DFT results

* VAsO5 [P4/nmm]: rVV10 formation enthalpy -1.80 eV atom⁻¹
* B3C4GaK4 [Imm2]: r2SCAN formation enthalpy 0.30 eV atom⁻¹
* TaPtS3Se [P3m1]: PBEsol (remark: doubtful: it includes the strain energy of another functional's geometry) formation enthalpy -0.72 eV atom⁻¹
* Ca2InNPd [P4/mmm]: r2SCAN formation enthalpy -0.54 eV atom⁻¹
* As2B3InSb2 [R3m]: PET-MAD-S 1.6 (machine-learned potential) formation enthalpy 0.20 eV atom⁻¹
* Al2Se2Te3 [Cm]: PBEsol formation enthalpy -0.34 eV atom⁻¹
* Y2SnN [R-3m]: PBEsol formation enthalpy -1.30 eV atom⁻¹
* Ge2TaTi2Zr [P4mm]: optPBE-vdW formation enthalpy -0.56 eV atom⁻¹